First-principles data

Q: What does r2SCAN+rVV10 give for β-CrRbCl3 (remark: not the ground state; doubtful: it includes the strain energy of another functional's geometry)?
A: The ΔH_f is -1.81 eV/atom.

Q: What does WC give for a (11-20)-cut slab of InCdPSe (approximately 8 Å thick, indexed in the unit cell of the ordered structure)?
A: The calculated energy band gap is 1.39 eV.